First-principles data

a-Al2O3 with an OH site density of 7.2 sites/nm², reaction [C2H3O2]* + MoO2Br2 → Br* + [C2H3O2]MoO2Br* at a full inhibitor layer of acetic acid (bound by AcOH + OH* → C2H3O2* + H2O; 5.4 per nm²), surface cell area 1.11 nm², p = 10 Pa / transition-state theory on optB88-vdW//r²SCAN+rVV10 (remark: not checked against measurements; a chelated product may be lower; from a constrained structure, not a true saddle; includes a rearrangement of the surface; one patch of a glass that a learned potential made; other bonds change too; the product can fall back, so it assumes a further step that takes 1 s; the reference layer relaxed to a lower form; the slab has a lower form; with estimated vibrations) / log10 of the net turnover frequency in s⁻¹ at 250 °C, neglecting competing reactions: -15.7 / log10 of the net turnover frequency in s⁻¹ at 400 °C, neglecting competing reactions: -15.3 / log10 of the net turnover frequency in s⁻¹ at 550 °C, neglecting competing reactions: -15.0
amorphous Si3N4 with 4.3 NH2 and 4.3 NH per nm², reaction N-[C2H6ClSi]* + MoCl5 → N-MoCl4* + [C2H6ClSi]Cl at a full inhibitor layer of dichlorodimethylsilane (bound by SiMe2Cl2 + H* → SiC2H6Cl* + HCl; 2.6 per nm²), less one molecule per cell,, 1.16 nm² cell, gas at 10 Pa / transition-state theory on optB88-vdW//r²SCAN+rVV10 (remark: not checked against measurements; a structure isn't fully relaxed; from a constrained structure, not a true saddle; its edge-sharing tetrahedra may be unusually reactive; one patch of a glass that a learned potential made; the final products' energy is unknown; the slab has a lower form; with estimated vibrations) / log10 of the net turnover frequency in s⁻¹ at 250 °C, neglecting competing reactions: -31.8 / log10 of the net turnover frequency in s⁻¹ at 400 °C, neglecting competing reactions: -25.2 / log10 of the net turnover frequency in s⁻¹ at 550 °C, neglecting competing reactions: -20.9